| Crystal | Case | Functional | Remark | Vacancy-hop activation energy relative to Zr self-diffusion (migration barrier difference minus binding energy) [eV] |
|---|---|---|---|---|
| Pd_Zr in a-Ni₅₀Zr₅₀ | arithmetic mean over sites | PBEsol on r2SCAN geometries | the same calculation in r2SCAN missed its lab check; a learned potential made the glass; only 1 site gave a value; sites were chosen for an easy hop of the host's atom | 0.60 |